Calculated properties

When the band of the O-C stretch of CH3 bonded to O (the 3rd highest in wavenumber of 3 such; one mode per cell) at the reacting site before the step O-Hf(OMe)3* + H2S → O-Hf(OMe)2(SH)* + MeOH (earlier: Hf(OMe)4 monomer binds at O-H and loses OMe as MeOH) on α-cristobalite SiO2(101) with 4.9 single silanols per nm² (1.6 nm² cell) is calculated with r2SCAN+rVV10, the mean length of the stretching bonds is 1.424 Å and the Cartesian force constant between the bond's two atoms (along the bond) is 20.4 eV/Å².
When the band of the C-H stretch of CH3 bonded to N (the higher in wavenumber of 2 such; one mode per cell) at the reacting site after the step SiMe2(NMe2)2 → SiMe2(NMe2)* + NMe2* on bare monoclinic HfO2(-111) (1.3 nm² cell) is calculated with DFT-PBEsol (remark: the product may have lower forms), the mean length of the stretching bonds is 1.101 Å.
We ran DFT-PBEsol on the band of the O-H stretch of hydrogen-bonded OH bonded to two Zn (one mode per cell) at the reacting site after the step O-SiH3* + H2O → O-SiH2(OH)* + H2 (earlier: SiH3(NiPr2) binds at O-H and loses NiPr2 as HNiPr2) on amorphous InGaZnO4 slab bearing 6.9 OH per square nanometer of surface (cell covering 1.2 square nanometres) (remark: one small patch, and a learned potential made the glass; the product may have lower forms) and found that its mean length of the stretching bonds is 0.987 Å.
We ran DFT-PBEsol on the band of the antisymmetric C-H stretch of CH3 bonded to N (the lower in wavenumber of 2 such; one mode per cell) at the reacting site after the step Hf(NEtMe)4 → Hf(NEtMe)3* + NEtMe* on Ge(100)-p(2×2) (clean, buckled dimers) (cell covering 1.3 square nanometres) (remark: another conformer than in r2SCAN+rVV10; the product may have lower forms) and found that its mean length of the stretching bonds is 1.112 Å.
We ran r2SCAN+rVV10 on the band of the antisymmetric N-C stretch of CH3 bonded to N (mixed with the rock of CH3 bonded to N; the lower in wavenumber of 2 such; one mode per cell) at the reacting site after the step SiMe3(NMe2) → SiMe3* + NMe2* on adsorbate-free Cu(111) (cell covering 0.9 square nanometres) (remark: the product may have lower forms) and found that its mean length of the stretching bonds is 1.465 Å, its Cartesian force constant between the bond's two atoms (along the bond) is 18.3 eV/Å² and its share of the named motion in the band is 47 %.
We ran r2SCAN+rVV10 on the band of the O-H stretch of weakly hydrogen-bonded OH bonded to three In (one mode per cell) at the reacting site after the step O-H* + HfCl4 → O-HfCl3* + HCl on bixbyite In2O3(111) hydroxylated to 3.4 bridging OH groups per nm² (cell covering 1.8 square nanometres) (remark: the product may have lower forms) and found that its mean length of the stretching bonds is 0.971 Å, its Cartesian force constant between the bond's two atoms (along the bond) is 46.0 eV/Å² and its hydrogen-bond length from H to Cl is 2.51 Å.
When the band of the Al-Cl stretch of Cl bonded to Al (one mode per cell) at the reacting site after the step AlCl3 → AlCl2* + Cl* on adsorbate-free Ir(111) (cell covering 1.0 square nanometres) is calculated with rev-vdW-DF2 (remark: the product may have lower forms), the mean length of the stretching bonds is 2.105 Å.
We ran rev-vdW-DF2 on the band of the C-H stretch of CH3 bonded to C (the lower in wavenumber of 2 such; one mode per cell) at the reacting site before the step Et* + H* → C2H6 (earlier: C2H6 dissociates at a bond to H) on adsorbate-free Mo(110) (cell covering 1.1 square nanometres) and found that its mean length of the stretching bonds is 1.163 Å.
We ran r2SCAN+rVV10 on the band of the C-C stretch of CH bonded to two C and Hf (mixed with the rock of CH3 bonded to N; the lower in wavenumber of 2 such; one mode per cell) at the reacting site after the step HfCp(NMe2)3 → Hf(C5H5)(NMe2)2* + NMe2* on Si(100)-p(2×2) (clean, buckled dimers) (cell covering 1.2 square nanometres) (remark: the product may have lower forms) and found that its mean length of the stretching bonds is 1.417 Å, its Cartesian force constant between the bond's two atoms (along the bond) is 28.8 eV/Å² and its share of the named motion in the band is 49 %.
When the band of the antisymmetric B-H stretch of BH2 bonded to two Si (one mode per cell) at the reacting site after the step B2H6(g) → BH3* + BH3(g) (at the two atoms of one dimer (bare Si and bare Si)) on Si0.25Ge0.75(001)-2×1:H (termination intact outside the reaction site) (cell covering 2.5 square nanometres) is calculated with DFT-PBEsol (remark: the product may have lower forms), the mean length of the stretching bonds is 1.211 Å.
We ran DFT-PBEsol on the band of the symmetric N-C stretch of CH3 bonded to N (one mode per cell) at the reacting site after the step SiMe3(NMe2) → SiMe3* + NMe2* on Ru(0001) with hcp-site O at one-quarter-monolayer coverage in a (2×2) arrangement (cell covering 1.0 square nanometres) (remark: the product may have lower forms) and found that its mean length of the stretching bonds is 1.459 Å.
We ran r2SCAN+rVV10 on the band of the antisymmetric N-H stretch of NH2 bonded to Si (the higher in wavenumber of 2 such; one mode per cell) at the reacting site before the step N-H* + Hf(NMe2)4 → N-Hf(NMe2)3* + HNMe2 on amorphous Si3N4 with 4.3 NH2/nm² and 4.3 NH/nm² (cell covering 1.2 square nanometres) (remark: one small patch, and a learned potential made the glass) and found that its mean length of the stretching bonds is 1.011 Å and its Cartesian force constant between the bond's two atoms (along the bond) is 41.9 eV/Å².
When the band of the Hf-Cl stretch of Cl bonded to Hf (mixed with the Hf-O stretch of O bonded to Hf and three Zr; one mode per cell) at the reacting site after the step O-H* + O-HfCl3* → (O)2HfCl2* + HCl (earlier: HfCl4 binds at O-H and loses Cl as HCl) on hydroxylated m-ZrO2(-111) with 4.5 bridging OH/nm² (cell covering 1.3 square nanometres) is calculated with DFT-PBEsol (remark: the product may have lower forms), the mean length of the stretching bonds is 2.356 Å.
When the band of the Ga-N stretch of N bonded to two C and Ga (mixed with the skeletal bend at N bonded to two C and Ga; the higher in wavenumber of 2 such; one mode per cell) at the reacting site after the step SiMe3(NMe2) → SiMe3* + NMe2* on bare GaAs(110) (1.4 nm² cell) is calculated with r2SCAN+rVV10 (remark: the product may have lower forms), the mean length of the stretching bonds is 1.873 Å, the Cartesian force constant between the bond's two atoms (along the bond) is 14.1 eV/Å² and the share of the named motion in the band is 50 %.
We ran DFT-PBEsol on the band of the symmetric N-H stretch of NH2 bonded to Hf (2 modes per cell) at the reacting site after the step N-H* + N-Hf(NH2)3* → (N)2Hf(NH2)2* + NH3 (earlier: HfCl4 binds at N-H and loses Cl as HCl, then NH3 replaces the grafted group's Cl with NH2, releasing HCl (three times)) on AlN(10-10) with NH2 and H coadsorbed one per site on all first-layer Al and N atoms respectively (cell covering 0.9 square nanometres) (remark: the product may have lower forms) and found that its mean length of the stretching bonds is 1.024 Å.
We ran rev-vdW-DF2 on the band of the symmetric Rh-C stretch of CH3 bonded to three Rh (one mode per cell) at the reacting site after the step InMe3 → InMe2* + Me* on adsorbate-free Rh(111) (cell covering 1.0 square nanometres) (remark: the product may have lower forms) and found that its mean length of the stretching bonds is 2.260 Å.